Computed values

formula & space group & functional & lowest zone-center optical phonon frequency (negative if imaginary) [cm^-1] \\
\hline
WPt2Se4Te2 & C2/m & rVV10 & -107.9 \\